1. C$_6$H$_4$Cl$_3$N (No. 4): r2SCAN+rVV10 splitting of the top two valence bands 0.01 eV